Relaxed structures from a DFT study of an adlayer of atomic O on Ir(100)

They can include metastable forms and reference structures, such as a clean host or a free molecule. Learned potentials proposed many of the starting structures, and made any amorphous part.

A slab (Ir80O17), relaxed in rev-vdW-DF2 with the first 48 atoms held:
97
Lattice="10.9144 0 0 0 10.9144 0 0 0 22.5" pbc="T T F"
Ir 0 0 6
Ir 2.729 0 6
Ir 5.457 0 6
Ir 8.186 0 6
Ir 0 2.729 6
Ir 2.729 2.729 6
Ir 5.457 2.729 6
Ir 8.186 2.729 6
Ir 0 5.457 6
Ir 2.729 5.457 6
Ir 5.457 5.457 6
Ir 8.186 5.457 6
Ir 0 8.186 6
Ir 2.729 8.186 6
Ir 5.457 8.186 6
Ir 8.186 8.186 6
Ir 1.364 1.364 7.929
Ir 4.093 1.364 7.929
Ir 6.822 1.364 7.929
Ir 9.55 1.364 7.929
Ir 1.364 4.093 7.929
Ir 4.093 4.093 7.929
Ir 6.822 4.093 7.929
Ir 9.55 4.093 7.929
Ir 1.364 6.822 7.929
Ir 4.093 6.822 7.929
Ir 6.822 6.822 7.929
Ir 9.55 6.822 7.929
Ir 1.364 9.55 7.929
Ir 4.093 9.55 7.929
Ir 6.822 9.55 7.929
Ir 9.55 9.55 7.929
Ir 0 0 9.859
Ir 2.729 0 9.859
Ir 5.457 0 9.859
Ir 8.186 0 9.859
Ir 0 2.729 9.859
Ir 2.729 2.729 9.859
Ir 5.457 2.729 9.859
Ir 8.186 2.729 9.859
Ir 0 5.457 9.859
Ir 2.729 5.457 9.859
Ir 5.457 5.457 9.859
Ir 8.186 5.457 9.859
Ir 0 8.186 9.859
Ir 2.729 8.186 9.859
Ir 5.457 8.186 9.859
Ir 8.186 8.186 9.859
Ir 1.367 1.377 11.794
Ir 4.103 1.365 11.822
Ir 6.812 1.365 11.822
Ir 9.548 1.377 11.794
Ir 1.365 4.093 11.817
Ir 4.09 4.093 11.839
Ir 6.824 4.093 11.838
Ir 9.549 4.093 11.817
Ir 1.367 6.809 11.794
Ir 4.103 6.821 11.822
Ir 6.812 6.821 11.822
Ir 9.548 6.809 11.794
Ir 1.359 9.55 11.776
Ir 4.089 9.55 11.789
Ir 6.825 9.55 11.788
Ir 9.556 9.55 11.776
Ir 0.001 -0.001 13.748
Ir 0.001 8.187 13.748
Ir 2.694 8.214 13.729
Ir 5.457 8.222 13.728
Ir 8.22 8.214 13.729
Ir 2.694 10.886 13.729
Ir 5.457 10.878 13.728
Ir 8.22 10.886 13.729
Ir 0 2.73 13.751
Ir 2.722 2.691 13.755
Ir 8.191 2.692 13.755
Ir 0 5.456 13.751
Ir 2.723 5.494 13.755
Ir 8.191 5.495 13.755
Ir 5.457 2.617 13.869
Ir 5.457 5.569 13.869
O 3.948 2.327 15.149
O 6.967 2.326 15.15
O 1.347 2.721 15.119
O 9.567 2.725 15.118
O 5.457 4.093 15.082
O 1.348 5.462 15.119
O 9.567 5.466 15.118
O 3.948 5.859 15.149
O 6.967 5.859 15.149
O 1.361 8.198 15.12
O 9.553 8.201 15.119
O 4.084 8.3 15.079
O 6.831 8.3 15.079
O 4.084 10.8 15.079
O 6.831 10.799 15.079
O 1.361 10.9 15.12
O 9.553 10.903 15.119

A slab (Ir80O17), relaxed in rev-vdW-DF2 with the first 48 atoms held:
97
Lattice="10.9144 0 0 0 10.9144 0 0 0 22.5" pbc="T T F"
Ir 0 0 6
Ir 2.729 0 6
Ir 5.457 0 6
Ir 8.186 0 6
Ir 0 2.729 6
Ir 2.729 2.729 6
Ir 5.457 2.729 6
Ir 8.186 2.729 6
Ir 0 5.457 6
Ir 2.729 5.457 6
Ir 5.457 5.457 6
Ir 8.186 5.457 6
Ir 0 8.186 6
Ir 2.729 8.186 6
Ir 5.457 8.186 6
Ir 8.186 8.186 6
Ir 1.364 1.364 7.929
Ir 4.093 1.364 7.929
Ir 6.822 1.364 7.929
Ir 9.55 1.364 7.929
Ir 1.364 4.093 7.929
Ir 4.093 4.093 7.929
Ir 6.822 4.093 7.929
Ir 9.55 4.093 7.929
Ir 1.364 6.822 7.929
Ir 4.093 6.822 7.929
Ir 6.822 6.822 7.929
Ir 9.55 6.822 7.929
Ir 1.364 9.55 7.929
Ir 4.093 9.55 7.929
Ir 6.822 9.55 7.929
Ir 9.55 9.55 7.929
Ir 0 0 9.859
Ir 2.729 0 9.859
Ir 5.457 0 9.859
Ir 8.186 0 9.859
Ir 0 2.729 9.859
Ir 2.729 2.729 9.859
Ir 5.457 2.729 9.859
Ir 8.186 2.729 9.859
Ir 0 5.457 9.859
Ir 2.729 5.457 9.859
Ir 5.457 5.457 9.859
Ir 8.186 5.457 9.859
Ir 0 8.186 9.859
Ir 2.729 8.186 9.859
Ir 5.457 8.186 9.859
Ir 8.186 8.186 9.859
Ir 4.093 1.349 11.829
Ir 1.358 1.376 11.808
Ir 6.815 1.381 11.789
Ir 9.541 1.382 11.801
Ir 1.388 4.093 11.811
Ir 4.107 4.093 11.84
Ir 6.838 4.093 11.819
Ir 1.358 6.809 11.808
Ir 4.093 6.837 11.829
Ir 6.815 6.804 11.79
Ir 9.541 6.804 11.801
Ir 6.792 9.55 11.774
Ir 1.327 9.55 11.777
Ir 9.502 9.55 11.75
Ir 9.586 4.093 11.887
Ir 4.034 9.55 11.887
Ir 10.846 8.214 13.625
Ir 10.845 10.887 13.624
Ir 5.493 8.206 13.733
Ir 5.492 10.893 13.733
Ir 2.548 0.023 13.773
Ir 0.075 2.615 13.818
Ir 2.772 2.661 13.806
Ir 5.507 2.71 13.759
Ir 8.182 2.704 13.757
Ir 2.772 5.524 13.806
Ir 5.507 5.475 13.759
Ir 8.182 5.481 13.757
Ir 0.075 5.57 13.818
Ir 2.548 8.162 13.772
Ir 8.142 8.206 13.757
Ir 8.141 10.894 13.757
O 1.61 9.548 14.924
O 1.561 1.527 14.964
O 0.37 4.093 15.034
O 1.56 6.657 14.964
O 4.047 8.237 15.01
O 4.046 10.862 15.01
O 4.233 2.442 15.128
O 9.493 2.46 15.101
O 6.851 2.71 15.146
O 2.459 4.092 15.057
O 6.851 5.475 15.146
O 4.233 5.743 15.128
O 9.493 5.725 15.101
O 6.801 8.195 15.148
O 9.606 8.256 15.057
O 9.606 10.844 15.057
O 6.801 10.905 15.148

A slab (Ir80O17), relaxed in rev-vdW-DF2 with the first 48 atoms held:
97
Lattice="10.9144 0 0 0 10.9144 0 0 0 22.5" pbc="T T F"
Ir 0 0 6
Ir 2.729 0 6
Ir 5.457 0 6
Ir 8.186 0 6
Ir 0 2.729 6
Ir 2.729 2.729 6
Ir 5.457 2.729 6
Ir 8.186 2.729 6
Ir 0 5.457 6
Ir 2.729 5.457 6
Ir 5.457 5.457 6
Ir 8.186 5.457 6
Ir 0 8.186 6
Ir 2.729 8.186 6
Ir 5.457 8.186 6
Ir 8.186 8.186 6
Ir 1.364 1.364 7.929
Ir 4.093 1.364 7.929
Ir 6.822 1.364 7.929
Ir 9.55 1.364 7.929
Ir 1.364 4.093 7.929
Ir 4.093 4.093 7.929
Ir 6.822 4.093 7.929
Ir 9.55 4.093 7.929
Ir 1.364 6.822 7.929
Ir 4.093 6.822 7.929
Ir 6.822 6.822 7.929
Ir 9.55 6.822 7.929
Ir 1.364 9.55 7.929
Ir 4.093 9.55 7.929
Ir 6.822 9.55 7.929
Ir 9.55 9.55 7.929
Ir 0 0 9.859
Ir 2.729 0 9.859
Ir 5.457 0 9.859
Ir 8.186 0 9.859
Ir 0 2.729 9.859
Ir 2.729 2.729 9.859
Ir 5.457 2.729 9.859
Ir 8.186 2.729 9.859
Ir 0 5.457 9.859
Ir 2.729 5.457 9.859
Ir 5.457 5.457 9.859
Ir 8.186 5.457 9.859
Ir 0 8.186 9.859
Ir 2.729 8.186 9.859
Ir 5.457 8.186 9.859
Ir 8.186 8.186 9.859
Ir 1.368 1.37 11.808
Ir 4.092 1.377 11.817
Ir 6.818 1.369 11.807
Ir 9.55 1.371 11.78
Ir 1.349 4.106 11.811
Ir 6.837 4.105 11.81
Ir 9.55 4.099 11.821
Ir 1.375 6.816 11.819
Ir 4.093 6.828 11.848
Ir 6.811 6.816 11.819
Ir 9.55 6.805 11.803
Ir 9.55 9.546 11.77
Ir 1.361 9.562 11.782
Ir 4.093 9.558 11.797
Ir 6.825 9.562 11.782
Ir 4.093 4.117 11.851
Ir 2.731 0.01 13.74
Ir 5.456 0.009 13.74
Ir 2.767 2.639 13.742
Ir 5.421 2.638 13.741
Ir 8.223 2.702 13.732
Ir 10.875 2.703 13.731
Ir 2.677 8.243 13.707
Ir 5.508 8.244 13.707
Ir 8.2 8.207 13.739
Ir 10.9 8.206 13.739
Ir 8.209 10.897 13.733
Ir 10.89 10.897 13.732
Ir 0.02 5.472 13.752
Ir 8.165 5.472 13.752
Ir 2.774 5.556 13.921
Ir 5.413 5.557 13.921
O 4.093 8.32 15.026
O 1.287 2.438 15.054
O 6.898 2.436 15.057
O 9.55 2.736 15.143
O 3.059 3.965 15.064
O 5.129 3.966 15.062
O 9.55 5.472 15.095
O 9.55 8.193 15.115
O 1.353 8.282 15.11
O 6.832 8.281 15.109
O 4.094 10.796 15.11
O 1.35 10.856 15.092
O 6.836 10.854 15.093
O 9.55 10.904 15.12
O 1.254 5.715 15.17
O 6.932 5.717 15.171
O 4.093 6.13 15.25

A slab (Ir80O17), relaxed in rev-vdW-DF2 with the first 48 atoms held:
97
Lattice="10.9144 0 0 0 10.9144 0 0 0 22.5" pbc="T T F"
Ir 0 0 6
Ir 2.729 0 6
Ir 5.457 0 6
Ir 8.186 0 6
Ir 0 2.729 6
Ir 2.729 2.729 6
Ir 5.457 2.729 6
Ir 8.186 2.729 6
Ir 0 5.457 6
Ir 2.729 5.457 6
Ir 5.457 5.457 6
Ir 8.186 5.457 6
Ir 0 8.186 6
Ir 2.729 8.186 6
Ir 5.457 8.186 6
Ir 8.186 8.186 6
Ir 1.364 1.364 7.929
Ir 4.093 1.364 7.929
Ir 6.822 1.364 7.929
Ir 9.55 1.364 7.929
Ir 1.364 4.093 7.929
Ir 4.093 4.093 7.929
Ir 6.822 4.093 7.929
Ir 9.55 4.093 7.929
Ir 1.364 6.822 7.929
Ir 4.093 6.822 7.929
Ir 6.822 6.822 7.929
Ir 9.55 6.822 7.929
Ir 1.364 9.55 7.929
Ir 4.093 9.55 7.929
Ir 6.822 9.55 7.929
Ir 9.55 9.55 7.929
Ir 0 0 9.859
Ir 2.729 0 9.859
Ir 5.457 0 9.859
Ir 8.186 0 9.859
Ir 0 2.729 9.859
Ir 2.729 2.729 9.859
Ir 5.457 2.729 9.859
Ir 8.186 2.729 9.859
Ir 0 5.457 9.859
Ir 2.729 5.457 9.859
Ir 5.457 5.457 9.859
Ir 8.186 5.457 9.859
Ir 0 8.186 9.859
Ir 2.729 8.186 9.859
Ir 5.457 8.186 9.859
Ir 8.186 8.186 9.859
Ir 1.364 1.297 11.824
Ir 4.09 1.367 11.824
Ir 6.822 1.44 11.797
Ir 9.553 1.367 11.824
Ir 4.077 4.094 11.776
Ir 9.567 4.094 11.776
Ir 6.822 4.188 11.784
Ir 1.364 6.763 11.824
Ir 4.087 6.828 11.811
Ir 9.556 6.828 11.81
Ir 6.822 6.882 11.781
Ir 4.069 9.557 11.784
Ir 9.574 9.557 11.784
Ir 6.822 9.664 11.795
Ir 1.365 4 11.9
Ir 1.364 9.471 11.957
Ir 5.469 2.843 13.613
Ir 8.175 2.843 13.613
Ir 5.49 8.279 13.592
Ir 8.153 8.279 13.592
Ir 0.019 5.407 13.691
Ir 2.711 5.407 13.691
Ir 2.832 2.594 13.846
Ir 10.811 2.594 13.845
Ir 2.842 8.006 13.837
Ir 10.801 8.006 13.837
Ir 2.835 10.843 13.784
Ir 10.808 10.843 13.784
Ir 5.459 0.255 13.862
Ir 8.184 0.254 13.862
Ir 5.458 5.713 13.851
Ir 8.186 5.713 13.851
O 3.854 6.525 14.949
O 9.79 6.525 14.949
O 1.364 0.15 15.003
O 3.924 1.13 15.003
O 9.719 1.13 15.003
O 5.475 4.103 15.003
O 8.169 4.102 15.003
O 1.365 7.515 15.037
O 5.515 9.533 14.989
O 8.128 9.533 14.989
O 6.822 1.048 15.057
O 1.364 2.261 15.063
O 2.914 4.134 15.074
O 10.729 4.133 15.075
O 6.822 6.488 15.066
O 3.128 9.411 15.097
O 10.516 9.411 15.096

A slab (Ir80O19), relaxed in rev-vdW-DF2 with the first 48 atoms held:
99
Lattice="10.9144 0 0 0 10.9144 0 0 0 22.5" pbc="T T F"
Ir 0 0 6
Ir 2.729 0 6
Ir 5.457 0 6
Ir 8.186 0 6
Ir 0 2.729 6
Ir 2.729 2.729 6
Ir 5.457 2.729 6
Ir 8.186 2.729 6
Ir 0 5.457 6
Ir 2.729 5.457 6
Ir 5.457 5.457 6
Ir 8.186 5.457 6
Ir 0 8.186 6
Ir 2.729 8.186 6
Ir 5.457 8.186 6
Ir 8.186 8.186 6
Ir 1.364 1.364 7.929
Ir 4.093 1.364 7.929
Ir 6.822 1.364 7.929
Ir 9.55 1.364 7.929
Ir 1.364 4.093 7.929
Ir 4.093 4.093 7.929
Ir 6.822 4.093 7.929
Ir 9.55 4.093 7.929
Ir 1.364 6.822 7.929
Ir 4.093 6.822 7.929
Ir 6.822 6.822 7.929
Ir 9.55 6.822 7.929
Ir 1.364 9.55 7.929
Ir 4.093 9.55 7.929
Ir 6.822 9.55 7.929
Ir 9.55 9.55 7.929
Ir 0 0 9.859
Ir 2.729 0 9.859
Ir 5.457 0 9.859
Ir 8.186 0 9.859
Ir 0 2.729 9.859
Ir 2.729 2.729 9.859
Ir 5.457 2.729 9.859
Ir 8.186 2.729 9.859
Ir 0 5.457 9.859
Ir 2.729 5.457 9.859
Ir 5.457 5.457 9.859
Ir 8.186 5.457 9.859
Ir 0 8.186 9.859
Ir 2.729 8.186 9.859
Ir 5.457 8.186 9.859
Ir 8.186 8.186 9.859
Ir 1.364 1.373 11.761
Ir 4.084 1.35 11.786
Ir 9.559 1.35 11.786
Ir 1.364 4.138 11.755
Ir 4.107 4.099 11.796
Ir 6.822 4.067 11.809
Ir 9.536 4.099 11.796
Ir 4.085 6.823 11.824
Ir 6.822 6.84 11.793
Ir 9.558 6.823 11.824
Ir 1.364 9.559 11.817
Ir 4.09 9.553 11.802
Ir 6.821 9.56 11.807
Ir 9.553 9.553 11.802
Ir 6.822 1.363 11.963
Ir 1.364 6.845 11.997
Ir 0.069 0.092 13.703
Ir 2.659 0.092 13.704
Ir 0.027 2.711 13.661
Ir 2.702 2.712 13.661
Ir 5.458 5.41 13.711
Ir 8.185 5.41 13.711
Ir 5.312 2.785 13.779
Ir 8.331 2.785 13.779
Ir 2.823 5.357 13.778
Ir 10.82 5.357 13.778
Ir 5.456 8.207 13.788
Ir 8.187 8.207 13.788
Ir 2.809 8.33 13.806
Ir 10.834 8.33 13.806
Ir 5.324 10.856 13.779
Ir 8.318 10.856 13.779
O 3.82 3.802 14.937
O 9.823 3.802 14.937
O 4.306 9.348 14.945
O 9.337 9.348 14.945
O 4.827 1.369 15.023
O 8.816 1.369 15.023
O 1.364 2.676 15.049
O 6.822 2.887 14.992
O 6.821 5.025 15.049
O 1.364 5.074 15.021
O 3.032 6.848 15.021
O 10.611 6.848 15.021
O 6.821 10.755 14.998
O 5.142 6.75 15.054
O 8.501 6.75 15.054
O 6.822 8.559 15.11
O 1.364 8.694 15.051
O 0.274 0.219 15.442
O 2.456 0.219 15.442

A slab (Ir80O19), relaxed in rev-vdW-DF2 with the first 48 atoms held:
99
Lattice="10.9144 0 0 0 10.9144 0 0 0 22.5" pbc="T T F"
Ir 0 0 6
Ir 2.729 0 6
Ir 5.457 0 6
Ir 8.186 0 6
Ir 0 2.729 6
Ir 2.729 2.729 6
Ir 5.457 2.729 6
Ir 8.186 2.729 6
Ir 0 5.457 6
Ir 2.729 5.457 6
Ir 5.457 5.457 6
Ir 8.186 5.457 6
Ir 0 8.186 6
Ir 2.729 8.186 6
Ir 5.457 8.186 6
Ir 8.186 8.186 6
Ir 1.364 1.364 7.929
Ir 4.093 1.364 7.929
Ir 6.822 1.364 7.929
Ir 9.55 1.364 7.929
Ir 1.364 4.093 7.929
Ir 4.093 4.093 7.929
Ir 6.822 4.093 7.929
Ir 9.55 4.093 7.929
Ir 1.364 6.822 7.929
Ir 4.093 6.822 7.929
Ir 6.822 6.822 7.929
Ir 9.55 6.822 7.929
Ir 1.364 9.55 7.929
Ir 4.093 9.55 7.929
Ir 6.822 9.55 7.929
Ir 9.55 9.55 7.929
Ir 0 0 9.859
Ir 2.729 0 9.859
Ir 5.457 0 9.859
Ir 8.186 0 9.859
Ir 0 2.729 9.859
Ir 2.729 2.729 9.859
Ir 5.457 2.729 9.859
Ir 8.186 2.729 9.859
Ir 0 5.457 9.859
Ir 2.729 5.457 9.859
Ir 5.457 5.457 9.859
Ir 8.186 5.457 9.859
Ir 0 8.186 9.859
Ir 2.729 8.186 9.859
Ir 5.457 8.186 9.859
Ir 8.186 8.186 9.859
Ir 6.831 1.349 11.797
Ir 9.549 1.341 11.831
Ir 1.365 1.387 11.832
Ir 4.09 1.364 11.797
Ir 1.361 4.094 11.808
Ir 4.11 4.093 11.756
Ir 6.825 4.093 11.807
Ir 9.541 4.093 11.776
Ir 1.365 6.799 11.832
Ir 4.09 6.822 11.797
Ir 6.83 6.837 11.797
Ir 9.549 6.845 11.83
Ir 1.37 9.55 11.822
Ir 4.083 9.55 11.822
Ir 6.819 9.55 11.791
Ir 9.561 9.55 11.838
Ir 5.471 2.72 13.727
Ir 2.806 2.788 13.682
Ir 10.827 2.759 13.692
Ir 2.809 5.398 13.681
Ir 10.824 5.427 13.691
Ir 5.471 5.466 13.727
Ir 5.443 8.198 13.728
Ir 8.146 8.207 13.72
Ir 5.446 10.903 13.728
Ir 8.146 10.892 13.721
Ir 0.084 0.096 13.833
Ir 0.083 8.089 13.834
Ir 2.732 0.15 13.854
Ir 8.146 2.641 13.868
Ir 8.145 5.545 13.869
Ir 2.731 8.036 13.854
O 1.376 2.964 14.968
O 1.376 5.23 14.965
O 2.544 9.55 15.005
O 0.356 9.55 15.037
O 9.448 0.165 15.077
O 4.238 0.34 15.139
O 6.649 2.307 15.146
O 4.09 2.843 15.102
O 8.1 4.093 15.111
O 4.089 5.341 15.102
O 6.649 5.878 15.147
O 4.236 7.845 15.14
O 9.447 8.021 15.077
O 6.809 8.317 15.105
O 6.81 10.78 15.106
O 1.386 0.727 15.162
O 9.673 2.42 15.151
O 9.672 5.767 15.152
O 1.385 7.459 15.162

A slab (Ir80O19), relaxed in rev-vdW-DF2 with the first 48 atoms held:
99
Lattice="10.9144 0 0 0 10.9144 0 0 0 22.5" pbc="T T F"
Ir 0 0 6
Ir 2.729 0 6
Ir 5.457 0 6
Ir 8.186 0 6
Ir 0 2.729 6
Ir 2.729 2.729 6
Ir 5.457 2.729 6
Ir 8.186 2.729 6
Ir 0 5.457 6
Ir 2.729 5.457 6
Ir 5.457 5.457 6
Ir 8.186 5.457 6
Ir 0 8.186 6
Ir 2.729 8.186 6
Ir 5.457 8.186 6
Ir 8.186 8.186 6
Ir 1.364 1.364 7.929
Ir 4.093 1.364 7.929
Ir 6.822 1.364 7.929
Ir 9.55 1.364 7.929
Ir 1.364 4.093 7.929
Ir 4.093 4.093 7.929
Ir 6.822 4.093 7.929
Ir 9.55 4.093 7.929
Ir 1.364 6.822 7.929
Ir 4.093 6.822 7.929
Ir 6.822 6.822 7.929
Ir 9.55 6.822 7.929
Ir 1.364 9.55 7.929
Ir 4.093 9.55 7.929
Ir 6.822 9.55 7.929
Ir 9.55 9.55 7.929
Ir 0 0 9.859
Ir 2.729 0 9.859
Ir 5.457 0 9.859
Ir 8.186 0 9.859
Ir 0 2.729 9.859
Ir 2.729 2.729 9.859
Ir 5.457 2.729 9.859
Ir 8.186 2.729 9.859
Ir 0 5.457 9.859
Ir 2.729 5.457 9.859
Ir 5.457 5.457 9.859
Ir 8.186 5.457 9.859
Ir 0 8.186 9.859
Ir 2.729 8.186 9.859
Ir 5.457 8.186 9.859
Ir 8.186 8.186 9.859
Ir 1.364 6.818 11.601
Ir 1.365 1.343 11.771
Ir 9.556 1.349 11.809
Ir 4.087 1.35 11.809
Ir 1.364 4.145 11.767
Ir 6.821 4.101 11.841
Ir 4.072 6.815 11.845
Ir 6.822 6.812 11.769
Ir 9.571 6.815 11.845
Ir 4.071 9.54 11.85
Ir 6.822 9.589 11.758
Ir 4.095 4.119 11.852
Ir 9.548 4.118 11.851
Ir 1.365 9.516 11.873
Ir 9.573 9.539 11.851
Ir 6.822 1.383 11.984
Ir 0.036 2.706 13.642
Ir 2.692 2.706 13.643
O 1.365 6.848 13.565
Ir 0.059 0.062 13.704
Ir 2.67 0.062 13.704
Ir 5.498 5.536 13.709
Ir 8.146 5.535 13.709
Ir 5.481 8.152 13.654
Ir 8.162 8.151 13.655
Ir 5.332 2.823 13.81
Ir 8.31 2.822 13.81
Ir 5.353 10.836 13.791
Ir 8.291 10.834 13.791
Ir 2.855 5.31 14.14
Ir 10.787 5.31 14.138
Ir 2.886 8.309 14.097
Ir 10.759 8.308 14.097
O 4.932 1.376 15.029
O 8.711 1.375 15.029
O 1.364 2.609 15.04
O 6.822 3.088 15.015
O 3.78 3.75 14.967
O 9.864 3.751 14.966
O 6.82 8.13 15.037
O 4.418 9.241 14.953
O 9.224 9.239 14.953
O 6.822 10.634 15.023
O 3.239 6.838 15.309
O 10.403 6.837 15.309
O 1.364 8.672 15.268
O 0.184 0.219 15.439
O 2.544 0.22 15.438
O 1.364 4.996 15.351
O 5.673 5.626 15.447
O 7.968 5.625 15.447

A slab (Ir80O19), relaxed in rev-vdW-DF2 with the first 48 atoms held:
99
Lattice="10.9144 0 0 0 10.9144 0 0 0 22.5" pbc="T T F"
Ir 0 0 6
Ir 2.729 0 6
Ir 5.457 0 6
Ir 8.186 0 6
Ir 0 2.729 6
Ir 2.729 2.729 6
Ir 5.457 2.729 6
Ir 8.186 2.729 6
Ir 0 5.457 6
Ir 2.729 5.457 6
Ir 5.457 5.457 6
Ir 8.186 5.457 6
Ir 0 8.186 6
Ir 2.729 8.186 6
Ir 5.457 8.186 6
Ir 8.186 8.186 6
Ir 1.364 1.364 7.929
Ir 4.093 1.364 7.929
Ir 6.822 1.364 7.929
Ir 9.55 1.364 7.929
Ir 1.364 4.093 7.929
Ir 4.093 4.093 7.929
Ir 6.822 4.093 7.929
Ir 9.55 4.093 7.929
Ir 1.364 6.822 7.929
Ir 4.093 6.822 7.929
Ir 6.822 6.822 7.929
Ir 9.55 6.822 7.929
Ir 1.364 9.55 7.929
Ir 4.093 9.55 7.929
Ir 6.822 9.55 7.929
Ir 9.55 9.55 7.929
Ir 0 0 9.859
Ir 2.729 0 9.859
Ir 5.457 0 9.859
Ir 8.186 0 9.859
Ir 0 2.729 9.859
Ir 2.729 2.729 9.859
Ir 5.457 2.729 9.859
Ir 8.186 2.729 9.859
Ir 0 5.457 9.859
Ir 2.729 5.457 9.859
Ir 5.457 5.457 9.859
Ir 8.186 5.457 9.859
Ir 0 8.186 9.859
Ir 2.729 8.186 9.859
Ir 5.457 8.186 9.859
Ir 8.186 8.186 9.859
Ir 1.359 1.364 11.804
Ir 4.097 1.364 11.806
Ir 1.379 4.093 11.798
Ir 4.078 4.092 11.799
Ir 6.809 4.083 11.815
Ir 9.562 4.082 11.816
Ir 1.36 6.821 11.754
Ir 4.097 6.821 11.754
Ir 6.842 6.822 11.811
Ir 9.53 6.821 11.812
Ir 1.379 9.551 11.798
Ir 4.079 9.551 11.797
Ir 6.809 9.561 11.814
Ir 9.563 9.561 11.815
Ir 6.835 1.364 11.856
Ir 9.536 1.365 11.857
Ir 0.056 2.767 13.726
Ir 5.404 2.767 13.727
Ir 0.029 5.488 13.7
Ir 2.729 5.499 13.707
Ir 5.431 5.489 13.701
Ir 2.728 8.145 13.708
Ir 0.029 8.154 13.7
Ir 5.429 8.154 13.699
Ir 0.057 10.877 13.726
Ir 5.403 10.875 13.727
Ir 8.185 0.066 13.86
Ir 8.183 2.661 13.86
Ir 2.73 2.843 13.856
Ir 8.184 5.515 13.856
Ir 8.185 8.129 13.856
Ir 2.73 10.8 13.856
O 6.657 0.31 15.118
O 9.714 0.31 15.115
O 2.731 1.364 15.068
O 6.657 2.416 15.119
O 9.713 2.42 15.114
O 1.25 3.164 15.148
O 4.209 3.166 15.148
O 8.181 4.086 15.149
O 1.39 5.59 15.082
O 4.068 5.59 15.08
O 6.658 5.747 15.12
O 9.714 5.742 15.117
O 6.657 7.902 15.118
O 9.714 7.9 15.117
O 1.39 8.054 15.082
O 4.067 8.053 15.081
O 1.25 10.479 15.148
O 4.209 10.477 15.148
O 8.187 9.558 15.151
